Computed values

We ran PET-MAD (a learned potential) on O on Ru(0001) under -2.5% strain and found that its adsorption energy E<sub>ads</sub> of O at 1/4 monolayer is -3.44 eV, its oxygen adsorption energy for the coverage step from 1/4 to 1/2 ML is -3.29 eV, its differential O adsorption energy from 1/2 to 1 ML is -2.19 eV and its perpendicular O vibrational frequency at 1/4 ML is 526 cm⁻¹.

When the arsenic dopant replacing germanium at site 3 of atomic plane 3 (coordinated by 1 Ge and 3 Si) at the interface between Si<sub>0.5</sub>Ge<sub>0.5</sub> and amorphous Ti<sub>0.50</sub>(Si,Ge)0.50, sample 11 is calculated with PET-MAD (a learned potential, unrelaxed), the ΔE<sub>seg</sub> (bulk reference) is -0.105 eV.

We ran a tunnelling model on HSE06 (VASP, unrelaxed, k points: 2) on a substitutional gallium impurity at the a-Ti<sub>0.33</sub>(Si,Ge)0.67-on-Si<sub>0.5</sub>Ge<sub>0.5</sub> contact (sample 4, atomic plane 3, Si site 2, first shell of 1 Ge and 3 Si) and found that its log10 of the specific contact resistivity in Ω·cm² is -9.19.

When C hopping along Si⁰-Ge(for Si¹⁺)-O at a Si(110)/SiO2 interface, model D (entry 35: Si-Si 2.38 Å, Si-O-Si 140°) is calculated with PET-MAD (a learned potential), the formation energy referenced to the atom in crystalline Si is 0.662 eV and the E<sub>m</sub> is 2.61 eV.

When the oxidative addition of the H<sub>3</sub>C–SiH<sub>3</sub> bond to GaBr is calculated with OrbMol (a learned potential, on PBE0 structures), the barrier to insertion is 217.52 kJ mol⁻¹, the ΔE of reaction is -3.37 kJ mol⁻¹ and the singlet–triplet gap of the inserting species is 149.92 kJ mol⁻¹.

When O on the Ru(0001)-supported V monolayer with an interlayer of Os (slab strained by -3%) is calculated with r2SCAN (VASP, free layers: 2, k points: 12, layers: 4, spin orbit: False), the adsorption energy E<sub>ads</sub> of O at 1/4 monolayer is -5.85 eV, the oxygen adsorption energy for the coverage step from 1/4 to 1/2 ML is -5.08 eV, the differential O adsorption energy from 1/2 to 1 ML is -3.83 eV and the perpendicular O vibrational frequency at 1/4 ML is 551 cm⁻¹.

When a (10-14) grain boundary in ruthenium doped interstitially with oxygen at position 1 is calculated with PET-MAD (a learned potential), the segregation energy per point defect is -2.09 eV, the interfacial energy of the grain boundary is 0.341 J m⁻² and the excess volume per unit area is 0.418 Å.

When the Ga-for-Si substitution in layer 2 of a-Ti<sub>0.50</sub>Si<sub>0.50</sub>/Si interface sample 26 (site 2, NN: 1 Ti + 4 Si) is calculated with PET-MAD (a learned potential, unrelaxed), the ΔE<sub>seg</sub> (bulk reference) is -0.486 eV.

We ran LDA (SIESTA, relaxed, single-ζ) on a Σ5(210) grain boundary in Co with B in hole 1 and found that its specific GB resistivity γ is 0.4965 fΩ m².

When P migration along O-Si⁴⁺-O at the Si(110)/SiO<sub>2</sub> interface under +2.4% strain (model C, around site 5, Si-O-Si angles 129° and 154°) is calculated with HSE06 (VASP, on relaxed structures, force limit: 0.02), the formation energy referenced to the atom in crystalline Si is 2.95 eV and the E<sub>final</sub> − E<sub>initial</sub> for the jump is -0.499 eV.

When O* on Al(111) is calculated with r2SCAN (VASP), the adsorption energy E<sub>ads</sub> of O at 1/4 monolayer is -4.48 eV and the work function change at 1/4 ML is 0.26 eV.

When the Cu Σ9(114) GB with S substituted at the compressed site is calculated with PET-MAD (a learned potential), the segregation energy per point defect is 0.261 eV and the excess volume per unit area is 0.877 Å.

When In substituting for Si in plane 2 (site 1, 4 Si neighbors) at the a-Ti<sub>0.50</sub>Si<sub>0.50</sub>/Si interface, sample 14 is calculated with PET-MAD (a learned potential, unrelaxed), the ΔE<sub>seg</sub> (bulk reference) is -0.0208 eV.

We ran r2SCAN on a (11-24) grain boundary in Ru with B at interstitial sites 1 and 2 and found that its segregation energy per point defect is -2.40 eV, its interfacial energy of the grain boundary is -0.438 J m⁻², its excess volume per unit area is 0.517 Å and its specific GB resistivity γ is 0.6609 fΩ m².

We ran r2SCAN (VASP, relaxed) on interstitial Se in the amorphous film of an a-Ti<sub>0.50</sub>Si<sub>0.50</sub>/Si contact (site 3, 1 Ti and 6 Si neighbors, wide sample 2) and found that its ΔE<sub>seg</sub> (bulk reference) is -2.30 eV, its n-SBH change is -0.0281 eV and its dopant-induced volume change is 21.2 Å3.

When C_i in the a-Ti<sub>0.50</sub>Si<sub>0.50</sub> layer of a contact to Si (site 3, coordination 3 Ti + 3 Si, sample 17) is calculated with HSE06 + spin-orbit coupling, the ΔE<sub>seg</sub> (bulk reference) is -0.964 eV and the n-SBH change is 0.0343 eV.

We ran r2SCAN (our DFT code, on VASP's structure) on Al substituting for Si in plane 4 (site 4, 4 Si neighbors) at the a-Ti<sub>0.50</sub>Si<sub>0.50</sub>/Si interface, sample 9 and found that its ΔE<sub>seg</sub> (bulk reference) is -0.953 eV and its n-SBH change is 0.576 eV.

We ran PET-MAD (a learned potential) on B hopping along O-Si⁴⁺-O at a rough Si(001)/SiO2 interface (around 1: Si-O-Si 115° and 132°) at +0.4% strain and found that its E<sub>final</sub> − E<sub>initial</sub> for the jump is 1.63 eV and its E<sub>m</sub> is 1.91 eV.

We ran r2SCAN (our DFT code) on O on Ag(111) under -4.5% strain and found that its adsorption energy E<sub>ads</sub> of O at 1/4 monolayer is -0.178 eV and its work function change at 1/4 ML is 1.25 eV.

When CO elimination from H<sub>3</sub>Si–OCF is calculated with OrbMol (a learned potential, on PBE0 structures), the barrier height is 0.583 eV and the energy of products relative to reactants is -2.223 eV.

We ran PET-MAD (a learned potential) on a Σ27(552) molybdenum grain boundary with sulfur occupying interstice 1 and found that its segregation energy per point defect is -2.22 eV, its interfacial energy of the grain boundary is 1.00 J m⁻² and its excess volume per unit area is 0.499 Å.

When As_Si at the a-Ti<sub>0.50</sub>Si<sub>0.50</sub>/Si contact (plane 5, site 3, 4 Si neighbours, wide sample 3) is calculated with r2SCAN (VASP, unrelaxed), the ΔE<sub>seg</sub> (bulk reference) is -0.27 eV and the n-SBH change is -0.321 eV.

When B substituting for Si in plane 5 (site 1, 4 Si neighbors) at the a-Ti<sub>0.50</sub>Si<sub>0.50</sub>/Si interface, sample 3 is calculated with PET-MAD (a learned potential, unrelaxed), the ΔE<sub>seg</sub> (bulk reference) is -0.124 eV.

We ran PET-MAD (a learned potential) on O on Cu(111) under +1% strain and found that its adsorption energy E<sub>ads</sub> of O at 1/4 monolayer is -2.75 eV, its oxygen adsorption energy for the coverage step from 1/4 to 1/2 ML is -1.41 eV, its differential O adsorption energy from 1/2 to 1 ML is 0.319 eV and its perpendicular O vibrational frequency at 1/4 ML is 464 cm⁻¹.